Li₄H₃Cl (Pm3̄m, no. 221) | DFT-PBE | formation energy -0.66 eV/atom
AlB₂N₂P (I4̄m2, no. 119) | PET-MAD-S 1.6 (machine-learned potential) | formation energy -0.71 eV/atom
VHf₂CN₂ (P3m1, no. 156) | r2SCAN+rVV10 | formation energy -1.48 eV/atom
In₃La (Pm3̄m, no. 221) | r2SCAN+rVV10 (remark: doubtful: it includes the strain energy of another functional's geometry) | formation energy -0.60 eV/atom; vs expt.: formation enthalpy = -209 kJ/mol, or -0.542 eV/atom (AuCu3 type, 298 K, calorimetry)
VZrSi₂ (P4/mmm, no. 123) | DFT-PBEsol | formation energy -0.25 eV/atom
Ga₂Cd₂Sr (I4/mmm, no. 139) | optB88-vdW (remark: doubtful: it includes the strain energy of another functional's geometry) | formation energy -0.36 eV/atom
Cu3TaS4 (I-42m) | DFT-PBEsol | formation energy -0.55 eV/atom
WTaN (P3m1, no. 156) | DFT-r2SCAN | formation energy -0.37 eV/atom
HfNb₂CN₂ (I4/mmm, no. 139) | DFT-PBEsol | formation energy -1.20 eV/atom
Zr₂VCN₂ (P3m1, no. 156) | PET-OMAD-S (machine-learned potential) | formation energy -1.39 eV/atom
VTaNbC₂ (R3m, no. 160) | DFT-r2SCAN | formation energy -0.64 eV/atom
Nb₃TiC₄ (Pm3̄m, no. 221) | DFT-r2SCAN (remark: doubtful: it includes the strain energy of another functional's geometry) | formation energy -0.81 eV/atom